formula; case; method; remark; result
low-cristobalite SiO₂(101) with 4.9 single silanol groups per square nanometre; "reaction O-Ta(NMe2)4* + OH → O-Ta(NMe2)3(OH)* + NMe2 (ligand's substitution by a radical; following O-H* + Ta(NMe2)5 → O-Ta(NMe2)4* + HNMe2; the grafted Ta is bonded to one O of the surface), 1.63 nm² surface cell"; ωB97M-V//r²SCAN+rVV10; "not checked against measurements; a lower path may exist; an electron probably moves on adsorption; the saddle may be that of another motion; the surface has already gained unpaired spins"; "activation barrier relative to the adsorbed state 0.87 eV; overall reaction barrier, maximum energy rise from any state to a subsequent state, including product desorption 1.04 eV"
hydroxylated anatase TiO2(001), with 4.7 terminal OH per nm²; "reaction O-Ti(OiPr)3* → O-Ti(OH)(OiPr)2* + MeCH=CH2 (alkene elimination; following O-H* + Ti(OiPr)4 → O-Ti(OiPr)3* + iPrOH; the grafted Ti is bonded to one O and one OH of the surface), 1.28 nm² cell"; rev-vdW-DF2//r²SCAN+rVV10; "not checked against measurements; the forward barrier counts from a state in which a bond has already changed"; "activation barrier from an intermediate 1.75 eV; reverse reaction barrier relative to the adsorbed product state 0.89 eV"
Br/Si(100)-(2×1) with Br-Si-Si-Br dimers; etch step (*Si)2(*SiBr)SiBr + HF(g) → (*Si)2SiBrF + *SiHBr (HF breaking the Si-Si dimer bond), 1.18 nm² surface cell; HSE06-D3(BJ)//r²SCAN+rVV10; r2SCAN+rVV10 missed its lab check on barriers; "activation barrier relative to the adsorbed reactants 2.00 eV; E_TS (relative to separated reactants) 1.88 eV; backward activation energy E_a,b 1.98 eV; overall reaction barrier, taken as the greatest climb from any state to one after it 2.00 eV"
otherwise clean Ge(001)-2×1; "reaction CH3* → CH2* + H* (decomposition of an adsorbed fragment; the group's H moves to a surface Ge atom that is three or more bonds from its site) at the two atoms of one dimer (Ge-CH3 and Ge-H), 2.56 nm² cell"; HSE06-D3(BJ)//r²SCAN+rVV10; "r2SCAN+rVV10 missed its lab check on barriers; a lower path may exist; may be too high, as neighbouring dimers tilt alike at a saddle"; activation energy 3.17 eV